Simulation summary

## FeTi$_2$CSn (space group P4/mmm, No. 123)
DFT (PBE) results
remark: not the ground state; doubtful
total magnetic moment per atom: 0.40 μ_B/atom

## Co$_3$Fe$_5$ (space group Im$\bar{3}$m, No. 229), (111) biaxial strain, ε = -1.5%
DFT (PBEsol) results
total magnetic moment per atom: 2.27 μ_B/atom

## SrMnPb2 (space group I4/mmm), on the lattice of SrMnSn2
DFT-LDA results
total magnetic moment per atom: 0.67 μ_B/atom

## NbTa$_2$VS$_8$ (space group Pmmm, No. 47), (001) biaxial strain, ε = -2%
RPBE results
total magnetic moment per atom: 0.10 μ_B/atom

## ZnAuMn$_2$ (space group P4/mmm, No. 123), +0.75% [110] uniaxial strain
DFT (PBE) results
remark: not the ground state
total magnetic moment per atom: 1.89 μ_B/atom

## NdSmMg$_2$ (space group Fm$\bar{3}$m, No. 225), at the lattice parameters of Li$_2$SmNd
r2SCAN meta-GGA results
total magnetic moment per atom: 2.63 μ_B/atom

## MoCoBa$_2$O$_6$ (space group Fm$\bar{3}$m, No. 225), 5 GPa
WC results
total magnetic moment per atom: 0.30 μ_B/atom

## tetragonal CoLa$_2$O$_4$ (space group I4/mmm, No. 139), (110) biaxial strain, ε = -2%
DFT (PBE) results
total magnetic moment per atom: 0.22 μ_B/atom

## VSnSe4 (space group P3m1)
DFT (PBE) results
total magnetic moment per atom: 0.19 μ_B/atom

## Fe$_2$ReSi (space group Fm$\bar{3}$m, No. 225)
DFT (PBE) results
total magnetic moment per atom: 0.66 μ_B/atom

## Ni$_2$FeMn (space group Pmmm, No. 47), -1.2% [001] uniaxial strain
DFT (PBE) results
total magnetic moment per atom: 1.86 μ_B/atom

## PdIrFe$_2$ (space group P4/mmm, No. 123), +1.6% biaxial strain in (001), no Poisson relaxation
revPBE results
total magnetic moment per atom: 0.00 μ_B/atom

## Cd2Ni2OF6 (space group Fd-3m)
PBE+U results
total magnetic moment per atom: 0.00 μ_B/atom

## NbMoO5 (space group Amm2), at 8 GPa
HSEsol results
total magnetic moment per atom: 0.10 μ_B/atom

## Co$_2$Mo (space group Fd$\bar{3}$m, No. 227), +0.75% [001] uniaxial strain
DFT (PBEsol) results
total magnetic moment per atom: 0.44 μ_B/atom

## Cu$_4$O$_3$ (space group I4$_1$/amd, No. 141), (001) biaxial strain, ε = -1.5%
DFT (PBE) results
total magnetic moment per atom: 0.14 μ_B/atom

## Ru$_2$LaRbO$_6$ (space group P4/mmm, No. 123)
r2SCAN meta-GGA results
total magnetic moment per atom: 0.40 μ_B/atom

## Cr$_3$VNa$_4$O$_8$ (space group C2/m, No. 12)
r2SCAN meta-GGA results
total magnetic moment per atom: 0.06 μ_B/atom

## Cr$_2$LaKO$_6$ (space group P4/mmm, No. 123), 4 GPa
HSE06 hybrid DFT results
total magnetic moment per atom: 0.40 μ_B/atom

## PbMn (space group P2$_1$3, No. 198)
r2SCAN+rVV10 results
remark: not the ground state
total magnetic moment per atom: 1.94 μ_B/atom

## Fe$_3$PdIr$_3$ (space group R3, No. 146)
DFT (PBEsol) results
remark: doubtful
total magnetic moment per atom: 1.20 μ_B/atom

## Bi$_2$Co$_2$Cu$_3$Ag (space group R3m, No. 160), at the lattice parameters of AgCu$_3$Co$_2$Sn$_2$
DFT (PBEsol) results
total magnetic moment per atom: 0.10 μ_B/atom

## Y2TiCrO7 (space group Cmc21)
PBE+U results
total magnetic moment per atom: 0.00 μ_B/atom

## MnTe (space group P63/mmc), +2.4% biaxial strain in the (0001) plane
DFT (PBEsol) results
total magnetic moment per atom: 0.00 μ_B/atom